| Formula | Symmetry | System | Method | Remark | Result |
|---|---|---|---|---|---|
| diamond cubic Si (111) surface | Fd-3m, cubic | film thickness: 15.7 Å, termination: H | PBEsol | - | electron affinity 3.7 eV |
| ZnLa2P2Te (11-20) surface | P-6m2, hexagonal | film thickness 4.6 Å | RPBE | doubtful: it includes the strain energy of another functional's geometry | surface energy 0.5 J/m2 |